Computed values

formula, symmetry, system, theory, remark, result
wurtzite GaN, -, Fe(Ga)–H(i), DFT-r2SCAN, -, transition level ε(+1/0) measured from the VBM 1.03 eV
zinc-blende ZnTe, -, "interstitial vanadium diffusion, charge state 0, unpaired electrons: 3", RPA+ on HSE06's orbitals, "The search reached its limit of time before it had tried every likely hop, so a lower path is likelier than usual; In r2SCAN, at the highest saddle, a mostly filled level lies 0.31 eV above the host's conduction edge, so with that method's gap the defect may not hold this charge there; If the spin changes on the way, to 5 unpaired electrons, the barrier in r2SCAN could be as low as 0.73 eV; If the spin changes on the way, to 5 unpaired electrons, the barrier in HSE06 could be as low as 0.82 eV; this method missed its lab check", ΔE_m for three-dimensional migration 1.00 eV
cristobalite-like GeSe2, I-42d, "(112) surface, ending in 1.5 Se (out of 2 Se) over Ge, from the bulk band edges", r2SCAN+rVV10, -, CBM depth below vacuum 4.36 eV
cubic K4GeSe4, No. 218, "Br(Se), site 24i at 0.1 0.35 0.61, in the growth that favours it most", r2SCAN+rVV10 with HSE06 band edges, -, formation energy with the Fermi level at midgap 1.35 eV
orthorhombic K2GeAs2, No. 72, Sb(Ge), r2SCAN+rVV10 with HSE06 band edges, -, "PL FWHM (300 K, electron capture, initial charge +1) 0.30 eV"
IrSiS, P21/c, F on S's site, r2SCAN with HSE06 band edges, further charges may be stable, unpaired electron count at charge +1 0.00; unpaired electron count at charge 0 1
2H-WSe2, P63/mmc, F on Se's site, r2SCAN+rVV10 with HSE06 band edges, -, "PL FWHM (300 K, hole capture, initial charge 0) 0.35 eV"
VRuAs, F-43m, "O on As's site, in the growth that favours it most", r2SCAN with HSE06 band edges, -, "E_f(q = +1, E_F = E_VBM) 5.02 eV; E_f(q = 0, E_F = E_VBM) 5.34 eV; E_f(q = -1, E_F = E_VBM) 5.86 eV"